First-principles data

AlMe2Cl adsorbed on 4H-SiC(0001), with one H on each top Si atom, molecular adsorption, coverage 1.02 nm⁻²; r2SCAN+rVV10; shortest adsorbate-surface Al(ads)···H(surf) contact (non-bonded) 2.37 Å; largest change in Al-Cl bond length on adsorption 0.012 Å
AlCl3 adsorbate on a (111) diamond face whose top carbon atoms each carry one hydrogen atom, molecular adsorption, coverage 1.14 nm⁻²; r2SCAN+rVV10; shortest adsorbate-surface Al(ads)···H(surf) contact (non-bonded) 2.36 Å; largest change in Al-Cl bond length on adsorption 0.013 Å